Simulation summary

| crystal | system | theory | remark | formation energy per metal atom (reference: bulk metal) [eV] | Eb = (E_slab + n E_atom − E_cluster/slab)/n [eV] |
|---|---|---|---|---|---|
| a 2-atom Re cluster on α-cristobalite SiO2(101) with 2.4 OSiMe3 and 2.4 OH per nm² | lowest form found, unreacted with the surface | GGA-PBEsol | the same calculation in r2SCAN+rVV10 missed its lab check; may include a change of the surface itself; an atom lies within the surface; rests on an intact structure that is metastable against reacting with the surface | 5.84 | 2.94 |